Simulation summary

At the r²SCAN level, YNi4P2 (space group P4_2/mnm) shows a phosphorus electric field gradient (V_zz) of 2.56 ×10²¹ V/m² and a P-site field-gradient asymmetry parameter of 0.73.
At the HSE level, KFeMo2O8 (space group P-3m1) shows a calculated minimum direct band gap of 3.88 eV.